Calculated properties

formula; symmetry; theory; result
cubic perovskite BaVO3; -; r2SCAN+U; "free-carrier plasma energy without interband screening 3.10 eV; lowest plasmon excitation energy 1.24 eV; width of the transparency window above the plasmon 0.97 eV; solar energy absorption of an opaque layer 69 %; luminous transmittance T_lum for a 10 nm thin film 76 %; absorptive part ε2 of the interband dielectric function averaged from 800 to 2500 nm 0.08"
HfZrPd2Ag2In2; No. 115; r2SCAN meta-GGA; "silver electric field gradient (Vzz) -0.40 ×10²¹ V/m²; asymmetry parameter of the electric field gradient at Ag 0.00"
TiIrAu; No. 12; r2SCAN meta-GGA; "absorptive part of the interband relative permittivity at 0.5 eV 42; absorptive part of the interband relative permittivity at 0.75 eV 28; absorptive part of the interband relative permittivity at 1 eV 26; absorptive part of the interband relative permittivity at 1.25 eV 27; absorptive part of the interband relative permittivity at 1.5 eV 29; absorptive part of the interband relative permittivity at 2 eV 28"
Mg2Au4Zn3; No. 12; r2SCAN meta-GGA; "avg. Bader charge (Mg) 1.63 e; avg. Bader charge (Au) -1.04 e; avg. Bader charge (Zn) 0.30 e"
RbTlUCl6; No. 163; r2SCAN+U; "chlorine electric field gradient (Vzz) 3.70 ×10²¹ V/m²; asymmetry parameter of the electric field gradient at Cl 0.77; abs(CQ) for Cl 7.30 MHz; highest nuclear quadrupole resonance frequency of chlorine 4.00 MHz"
NbCrB4; No. 191; r2SCAN meta-GGA; "average volume of niobium atoms by Bader partitioning 11.3 Å³; average volume of chromium atoms by Bader partitioning 8.5 Å³; average volume of boron atoms by Bader partitioning 8.0 Å³"
Ti3Ir4Al; No. 51; r2SCAN meta-GGA; "avg. Bader charge (Ti) 1.57 e; avg. Bader charge (Ir) -1.69 e; avg. Bader charge (Al) 2.06 e"
C8H8Ag2N6O7S; Cc; r2SCAN+rVV10; average electron effective mass 11.00 m0
Pd5Bi2; No. 12; r2SCAN meta-GGA; cell volume per atom 18.1 Å³/atom
BaMg2GeSi; No. 107; r2SCAN meta-GGA; "shear elastic modulus 42.6 GPa; tensile modulus 99.8 GPa; lateral contraction ratio ν 0.17; calculated density 3.92 g/cm3; bulk modulus (K) 50.4 GPa; elastic anisotropy index Aᵁ 0.28"
Pd3Ga2; No. 139; r2SCAN meta-GGA; ρλ figure of merit along the worst transport axis 15.6 ×10⁻¹⁶ Ω m²
Na2Pb3Br8; C2/m; r2SCAN+rVV10 shifted to the HSE06 gap; "long-wavelength refractive index 2.04; high-frequency dielectric constant ε∞ 4.17; index of refraction at 589 nm 2.13; Δn(λ → ∞) 0.006; optical anisotropy Δn (589 nm) 0.008; Abbe no. 17"
Co2Se; No. 63; r2SCAN+rVV10; "bandwidth of hyperbolic dispersion 0.00 eV; absorptive part ε2 of the interband dielectric function averaged from 800 to 2500 nm 22"
Ir4Zn5; No. 139; r2SCAN meta-GGA; "avg. Bader charge (Ir) -0.53 e; avg. Bader charge (Zn) 0.42 e"
Ir2HfGa; No. 139; r2SCAN meta-GGA; "plasma frequency ωp 5.57 eV; root mean square (RMS) electron velocity on the Fermi surface 9.54 ×10⁵ m/s; ρ0λ product 15.3 ×10⁻¹⁶ Ω m²; lowest free-carrier plasma energy 2.38 eV; maximum Drude plasma frequency 9.05 eV; ρ × λ (best axis) 5.90 ×10⁻¹⁶ Ω m²"
CaY2GeC; No. 123; r2SCAN meta-GGA; DOS at EF 0.074 per eV per atom